First-principles data

| Compound | Symmetry | Method | K0 [GPa] |
|---|---|---|---|
| ScPd2Cu | P4/mmm | r2SCAN | 151 |